Simulation summary

PBEsol predicts that YTaAl [P4/nmm] has a direction-averaged Drude plasma frequency of 3.455 eV, an in-plane Drude plasma frequency of 3.982 eV, a free-carrier plasma energy in the c direction of 2.024 eV, a mean ρ_0 × λ over crystal directions of 17.27 10⁻¹⁶ Ω m², a ρλ figure of merit for basal-plane transport of 13.44 10⁻¹⁶ Ω m² and a ρλ product along [001] of 40.15 10⁻¹⁶ Ω m².
PET-MAD-S 1.6 (machine-learned potential) predicts that PbBe₂ZnSe₄ (lead beryllium zinc selenide) [Pm] (remark: without LO-TO splitting) has a highest-frequency Γ mode without LO–TO splitting of 472 1/cm.